[TASK on r2SCAN geometries] Si-doped ZnO (P63mc, 2.78% of Zn sites substituted, 1.2×10²¹ cm⁻³), periodic array of neutral dopants, at the undoped r2SCAN lattice, no spin-orbit coupling (remark: the same calculation in HSE06 missed its lab check): electron optical mass parallel to c for the rigid-band host at equal carrier concentration = 0.528 mₑ, optical effective mass normal to c of the undoped host at the same electron density in the rigid-band approximation = 0.550 mₑ
[LAK on r2SCAN geometries] SnO2 (P42/mnm) with Ta on 6.25% of the Sn sites (1.7×10²¹ cm⁻³), periodic array of neutral dopants, at the undoped r2SCAN lattice, no spin-orbit coupling (remark: the same calculation in HSE06 missed its lab check; dopant states pin the Fermi level, so the carrier count is an estimate): electron optical mass parallel to c for the rigid-band host at equal carrier concentration = 0.371 mₑ, optical effective mass normal to c of the undoped host at the same electron density in the rigid-band approximation = 0.455 mₑ
[HSE06 on r2SCAN geometries] ZnO (space group P6_3mc) doped with 8.8×10²⁰ cm⁻³ of Si replacing 2.08% of the Zn atoms, periodic array of neutral dopants, at the undoped r2SCAN lattice, no spin-orbit coupling (remark: this method missed its lab check): electron optical mass parallel to c for the rigid-band host at equal carrier concentration = 0.482 mₑ, optical effective mass normal to c of the undoped host at the same electron density in the rigid-band approximation = 0.501 mₑ
[LAK on r2SCAN geometries] ZnO (P63mc) with Hf on 2.78% of the Zn sites (1.2×10²¹ cm⁻³), periodic array of neutral dopants, at the undoped r2SCAN lattice, no spin-orbit coupling (remark: the same calculation in HSE06 missed its lab check): electron optical mass parallel to c for the rigid-band host at equal carrier concentration = 0.549 mₑ, optical effective mass normal to c of the undoped host at the same electron density in the rigid-band approximation = 0.567 mₑ
[LAK on r2SCAN geometries] Si3Ge in the P-4m2 structure with 4.17% Bi occupancy of the Si sublattice (1.5×10²¹ cm⁻³), ordered alloy, periodic array of neutral dopants, site beside 2 Si and 2 Ge, at the undoped r2SCAN lattice, site symmetry mm2, no spin-orbit coupling (remark: the same calculation in HSE06 missed its lab check; another form is close in energy, and other methods may prefer it): electron optical mass parallel to c for the rigid-band host at equal carrier concentration = 0.508 mₑ, optical effective mass normal to c of the undoped host at the same electron density in the rigid-band approximation = 0.457 mₑ
[LAK on r2SCAN geometries] SnO2 (P42/mnm) with H on 1.04% of the O sites (5.7×10²⁰ cm⁻³), periodic array of neutral dopants, at the undoped r2SCAN lattice, no spin-orbit coupling (remark: the same calculation in HSE06 missed its lab check): electron optical mass parallel to c for the rigid-band host at equal carrier concentration = 0.309 mₑ, optical effective mass normal to c of the undoped host at the same electron density in the rigid-band approximation = 0.376 mₑ
[r²SCAN] P-4m2 Si3Ge containing P_Si substitutional defects at 7.5×10²⁰ cm⁻³ (2.08% of all Si sites), ordered alloy, periodic array of neutral dopants, site beside 4 Si, at the undoped r2SCAN lattice, site symmetry -42m, no spin-orbit coupling (remark: the same calculation in HSE06 missed its lab check; another form is close in energy, and other methods may prefer it): electron optical mass parallel to c for the rigid-band host at equal carrier concentration = 0.426 mₑ, optical effective mass normal to c of the undoped host at the same electron density in the rigid-band approximation = 0.453 mₑ
[TASK on r2SCAN geometries] 4H-SiC:P (P63mc, [P] = 1.0×10²¹ cm⁻³, 2.08% of C sites), periodic array of neutral dopants, site beside 4 Si (hexagonal), at the undoped r2SCAN lattice, site symmetry 3m, no spin-orbit coupling (remark: the same calculation in HSE06 missed its lab check; another form is close in energy, and other methods may prefer it): electron optical mass parallel to c for the rigid-band host at equal carrier concentration = 0.554 mₑ, optical effective mass normal to c of the undoped host at the same electron density in the rigid-band approximation = 0.371 mₑ
[LAK on r2SCAN geometries] P-4m2 Si3Ge with 7.5×10²⁰ In atoms/cm³ occupying 6.25% of the Ge positions, ordered alloy, periodic array of neutral dopants, at the undoped r2SCAN lattice, no spin-orbit coupling (remark: the same calculation in HSE06 missed its lab check): m*_opt along c (rigid-band model of the undoped host at the same hole density) = 0.359 mₑ, hole optical effective mass perpendicular to c from the rigid bands of the pristine host at equal carrier density = 0.358 mₑ
[LAK on r2SCAN+rVV10 geometries] WS2 (2H polytype, P63/mmc) containing 7.7×10²⁰ Nb atoms per cm³ on 4.17% of its W lattice sites, bulk layered crystal, periodic array of neutral dopants, at the undoped r2SCAN+rVV10 lattice, no spin-orbit coupling (remark: the same calculation in HSE06 missed its lab check): m*_opt along c (rigid-band model of the undoped host at the same hole density) = 0.933 mₑ, hole optical effective mass perpendicular to c from the rigid bands of the pristine host at equal carrier density = 0.716 mₑ
[HSE06 on r2SCAN geometries] Si3Ge (P-4m2) with As on 4.17% of the Si sites (1.5×10²¹ cm⁻³), ordered alloy, periodic array of neutral dopants, site beside 2 Si and 2 Ge, at the undoped r2SCAN lattice, site symmetry mm2, no spin-orbit coupling (remark: this method missed its lab check; another form is close in energy, and other methods may prefer it): electron optical mass parallel to c for the rigid-band host at equal carrier concentration = 0.470 mₑ, optical effective mass normal to c of the undoped host at the same electron density in the rigid-band approximation = 0.435 mₑ
[TASK on r2SCAN geometries] ZnO (space group P6_3mc) doped with 8.8×10²⁰ cm⁻³ of H replacing 2.08% of the O atoms, periodic array of neutral dopants, at the undoped r2SCAN lattice, site symmetry 3m, no spin-orbit coupling (remark: the same calculation in HSE06 missed its lab check; another form is close in energy, and other methods may prefer it): electron optical mass parallel to c for the rigid-band host at equal carrier concentration = 0.420 mₑ, optical effective mass normal to c of the undoped host at the same electron density in the rigid-band approximation = 0.439 mₑ
[HSE06 on r2SCAN geometries] La-doped ZnO (P63mc, 2.78% of Zn sites substituted, 1.2×10²¹ cm⁻³), periodic array of neutral dopants, at the undoped r2SCAN lattice, no spin-orbit coupling (remark: this method missed its lab check): electron optical mass parallel to c for the rigid-band host at equal carrier concentration = 0.435 mₑ, optical effective mass normal to c of the undoped host at the same electron density in the rigid-band approximation = 0.453 mₑ
[TASK on r2SCAN geometries] InGaZnO4 (R3m) with W on 11.1% of the In sites (1.4×10²¹ cm⁻³), crystal with Ga and Zn in separate layers, periodic array of neutral dopants, at the undoped r2SCAN lattice, site symmetry m, no spin-orbit coupling (remark: the same calculation in HSE06 missed its lab check; dopant states pin the Fermi level, so the carrier count is an estimate): electron optical mass parallel to c for the rigid-band host at equal carrier concentration = 0.335 mₑ, optical effective mass normal to c of the undoped host at the same electron density in the rigid-band approximation = 0.333 mₑ
[TASK on r2SCAN geometries] P-4m2 Si3Ge with 3.8×10²⁰ Al atoms/cm³ occupying 3.12% of the Ge positions, ordered alloy, periodic array of neutral dopants, at the undoped r2SCAN lattice, no spin-orbit coupling (remark: the same calculation in HSE06 missed its lab check): m*_opt along c (rigid-band model of the undoped host at the same hole density) = 0.293 mₑ, hole optical effective mass perpendicular to c from the rigid bands of the pristine host at equal carrier density = 0.296 mₑ
[TASK on r2SCAN+rVV10 geometries] 2H-WSe2 (P63/mmc) with V on 3.12% of the W sites (5.0×10²⁰ cm⁻³), bulk layered crystal, periodic array of neutral dopants, at the undoped r2SCAN+rVV10 lattice, no spin-orbit coupling (remark: the same calculation in HSE06 missed its lab check): m*_opt along c (rigid-band model of the undoped host at the same hole density) = 1.17 mₑ, hole optical effective mass perpendicular to c from the rigid bands of the pristine host at equal carrier density = 0.732 mₑ
[LAK on r2SCAN geometries] Si3Ge (P-4m2) with Ga on 12.5% of the Ge sites (1.5×10²¹ cm⁻³), ordered alloy, periodic array of neutral dopants, at the undoped r2SCAN lattice, no spin-orbit coupling (remark: the same calculation in HSE06 missed its lab check): m*_opt along c (rigid-band model of the undoped host at the same hole density) = 0.390 mₑ, hole optical effective mass perpendicular to c from the rigid bands of the pristine host at equal carrier density = 0.388 mₑ
[TASK on r2SCAN geometries] GaN (space group P6_3mc) doped with 6.1×10²⁰ cm⁻³ of Mg replacing 1.39% of the Ga atoms, periodic array of neutral dopants, at the undoped r2SCAN lattice, no spin-orbit coupling (remark: the same calculation in HSE06 missed its lab check): m*_opt along c (rigid-band model of the undoped host at the same hole density) = 1.47 mₑ, hole optical effective mass perpendicular to c from the rigid bands of the pristine host at equal carrier density = 1.41 mₑ
[TASK on r2SCAN geometries] Si3Ge in the P-4m2 structure with 4.17% Ga occupancy of the Si sublattice (1.5×10²¹ cm⁻³), ordered alloy, periodic array of neutral dopants, site beside 2 Si and 2 Ge, at the undoped r2SCAN lattice, site symmetry mm2, no spin-orbit coupling (remark: the same calculation in HSE06 missed its lab check; another form is close in energy, and other methods may prefer it): m*_opt along c (rigid-band model of the undoped host at the same hole density) = 0.344 mₑ, hole optical effective mass perpendicular to c from the rigid bands of the pristine host at equal carrier density = 0.343 mₑ
[r²SCAN] F-doped ZnO (P63mc, 2.78% of O sites substituted, 1.2×10²¹ cm⁻³), periodic array of neutral dopants, at the undoped r2SCAN lattice, no spin-orbit coupling (remark: the same calculation in HSE06 missed its lab check): electron optical mass parallel to c for the rigid-band host at equal carrier concentration = 0.457 mₑ, optical effective mass normal to c of the undoped host at the same electron density in the rigid-band approximation = 0.477 mₑ
[r²SCAN] ZnO (space group P6_3mc) doped with 5.9×10²⁰ cm⁻³ of Ga replacing 1.39% of the Zn atoms, periodic array of neutral dopants, at the undoped r2SCAN lattice, no spin-orbit coupling (remark: the same calculation in HSE06 missed its lab check): electron optical mass parallel to c for the rigid-band host at equal carrier concentration = 0.385 mₑ, optical effective mass normal to c of the undoped host at the same electron density in the rigid-band approximation = 0.401 mₑ
[r²SCAN] 4H-SiC (P63mc) with B on 2.08% of the Si sites (1.0×10²¹ cm⁻³), periodic array of neutral dopants, site beside 4 C (hexagonal), at the undoped r2SCAN lattice, site symmetry 3m, no spin-orbit coupling (remark: the same calculation in HSE06 missed its lab check; another form is close in energy, and other methods may prefer it): m*_opt along c (rigid-band model of the undoped host at the same hole density) = 1.02 mₑ, hole optical effective mass perpendicular to c from the rigid bands of the pristine host at equal carrier density = 1.11 mₑ
[LAK on r2SCAN geometries] ZnO (P63mc) with Ti on 6.25% of the Zn sites (2.6×10²¹ cm⁻³), periodic array of neutral dopants, at the undoped r2SCAN lattice, no spin-orbit coupling (remark: the same calculation in HSE06 missed its lab check; dopant states pin the Fermi level, so the carrier count is an estimate): electron optical mass parallel to c for the rigid-band host at equal carrier concentration = 0.546 mₑ, optical effective mass normal to c of the undoped host at the same electron density in the rigid-band approximation = 0.564 mₑ
[LAK on r2SCAN geometries] Si3Ge in the P-4m2 structure with 4.17% In occupancy of the Si sublattice (1.5×10²¹ cm⁻³), ordered alloy, periodic array of neutral dopants, site beside 2 Si and 2 Ge, at the undoped r2SCAN lattice, site symmetry mm2, no spin-orbit coupling (remark: the same calculation in HSE06 missed its lab check; another form is close in energy, and other methods may prefer it): m*_opt along c (rigid-band model of the undoped host at the same hole density) = 0.390 mₑ, hole optical effective mass perpendicular to c from the rigid bands of the pristine host at equal carrier density = 0.388 mₑ